When O vacancy near the amorphous SiO2/amorphous InGaZnO4 interface (model 2) (0.5 Å into the a-InGaZnO4 from interface 1) is calculated with HSE06 (remark: one site in one model; a metastable level; the glass itself may hold the carrier; includes a wider rearrangement of the stack; this method missed its lab check), the trap energy E_T − E_V for the +1/0 transition, with respect to the a-InGaZnO4 valence band is 2.51 eV.
We ran HISS on a Ga vacancy near the interface of amorphous Al2O3 on amorphous InGaZnO4 (0.4 Å into the amorphous InGaZnO4 from interface 1) (remark: one site in one model; a metastable level in HSE06; the same calculation in HSE06 missed its lab check) and found that its trap energy E_T − E_V for the -2/-3 transition, with respect to the a-InGaZnO4 valence band is 2.02 eV.